Computed values

| crystal | space group | system | functional | remark | result |
|---|---|---|---|---|---|
| ordered W0.5Mo0.5Si2 | P21/m | As_Si defect (next to 2 Mo, 5 Si and 3 W), 1 in 16 | r²SCAN | - | DOS within ~0.4 eV of E_F 0.145 states/eV per atom |
| Pt3S2Se4 | P-3m1 | - | optB88-vdW | - | DOS within ~0.4 eV of E_F 0.211 states/eV per atom |
| Ni4AuCuSn2 | R-3m | neutral Ni-on-Sn antisite, 32-atom cell | WC | - | DOS within ~0.4 eV of E_F 0.710 states/eV per atom |
| WTiMo2Te8 | Cm | - | rev-vdW-DF2 | - | DOS within ~0.4 eV of E_F 0.398 states/eV per atom |
| A15 Ta3Au | - | Zn_Au defect, 25% Zn | GGA-PBE | - | DOS within ~0.4 eV of E_F 0.844 states/eV per atom |
| Pt2PbO4 | P-1 | - | GGA-PBEsol | doubtful | DOS within ~0.4 eV of E_F 0.305 states/eV per atom |
| MoVS4 | P-6m2 | W_Mo defect, 1 in 4 | vdW-DF | - | DOS within ~0.4 eV of E_F 0.288 states/eV per atom; spin polarisation near the Fermi level -19.28 %; total spin magnetic moment of the cell 2.78 μ_B; maximum site-projected spin moment 0.675 μ_B |
| fluorite-type Al2Cu | Fm-3m | - | WC | - | DOS within ~0.4 eV of E_F 0.272 states/eV per atom |
| Li3Mg3Hg2 | P-6m2 | neutral Li_Mg defect, 24-atom cell | GGA-PBE | doubtful | DOS within ~0.4 eV of E_F 0.352 states/eV per atom |
| ordered W0.8Mo0.2Si2 | Fmmm | Ti_W defect (site 1 of 2), 1 in 12 | GGA-PBEsol | - | DOS within ~0.4 eV of E_F 0.181 states/eV per atom |
| TiP-type HfP | P63/mmc | - | LDA | - | DOS within ~0.4 eV of E_F 0.284 states/eV per atom |
| ordered Cd0.6Zn0.4O | R-3m | neutral Cd_Zn defect, 30-atom cell | r²SCAN | - | DOS within ~0.4 eV of E_F 0.009 states/eV per atom |
| WIrO4 | I41md | Sb_Ir defect, 25% Sb | GGA-PBE | - | DOS within ~0.4 eV of E_F 0.481 states/eV per atom |
| LaNiZn | P31m | - | GGA-PBEsol | - | DOS within ~0.4 eV of E_F 0.681 states/eV per atom |
| MoReS2Te2 | Imm2 | - | r²SCAN | - | DOS within ~0.4 eV of E_F 0.413 states/eV per atom |
| NbMoSSe3 | P3m1 | - | LDA | doubtful | DOS within ~0.4 eV of E_F 0.404 states/eV per atom |
| RuPd2NiGe2 | P-4m2 | neutral V_Ge defect, 24-atom cell | r²SCAN | - | DOS within ~0.4 eV of E_F 0.676 states/eV per atom |
| Ba2NbTiO6 | P4/mmm | - | optB88-vdW | - | DOS within ~0.4 eV of E_F 0.201 states/eV per atom |
| tetragonal WSi2 | - | vanadium-on-W substitution, under -2.4% of biaxial strain in the (001) plane, 1 in 9 | GGA-PBE | - | DOS within ~0.4 eV of E_F 0.183 states/eV per atom |
| Zr3CN | R-3 | neutral O_i defect, 30-atom cell | GGA-PBEsol | - | DOS within ~0.4 eV of E_F 0.482 states/eV per atom |
| Sn2CGe | R3m | - | GGA-PBE | - | DOS within ~0.4 eV of E_F 0.186 states/eV per atom |
| TaSnSe4 | P2/m | neutral V_Sn defect, 24-atom cell | LDA | - | DOS within ~0.4 eV of E_F 0.399 states/eV per atom |
| Ir2PdNiGe4 | Pm | - | GGA-PBE | - | DOS within ~0.4 eV of E_F 0.280 states/eV per atom |
| Ti2PdZn | P4mm | In_Zn defect, 1 in 8 | GGA-PBE | - | DOS within ~0.4 eV of E_F 0.691 states/eV per atom |